With PET-OMat-S (machine-learned potential), we obtain for NiRu₃ (Pm-3m) a volume per atom of 13.1 Å³/atom.